Computed values

crystal; system; functional; remark; result
amorphous SiO2 with 4.1 OH/nm²; "reaction O-H* + O-Fe(iPr-amd)* → (O)2Fe* + HiPr-amd (later ligand exchange; following O-H* + Fe(iPr-amd)2 → O-Fe(iPr-amd)* + HiPr-amd; the grafted Fe is bonded to one O of the surface; iPr-amd = N,N'-diisopropylacetamidinato), lateral cell area of 1.45 nm²"; r²SCAN+rVV10; "may be largely strain; one patch of a glass that a learned potential made"; product-state bond length of the newly formed Fe–O bond 1.83 angstrom
N at the Σ9 (114)[1-10] symmetric tilt grain boundary in fcc Cu; interstitial, 3.69 solute atoms per nm²; r²SCAN; a lower structure may exist; "minimum N-Cu distance 1.98 angstrom; Bader charge qB of the N impurity -1.12 e; change in grain boundary normal expansion with respect to the clean boundary 0.29 angstrom"